DFT results

Calculations on Sc2NbCo5B2 (P4/mbm) with PBE yield a largest single-site spin moment (m_max) of 0.000 μ_B.